Computed values

r2SCAN+rVV10 run on SnS-type SnSiSSe monolayer in which Si and S sit on the upper side and Sn and Se on the lower side, polar distortion along zigzag, clamped to the polar-phase lattice constants (remark: not checked against measurements; the gap closes away from the polar form, so it's sensitive to the k-mesh) finished: total energy with respect to the polar structure = 942.48 meV per 4-atom cell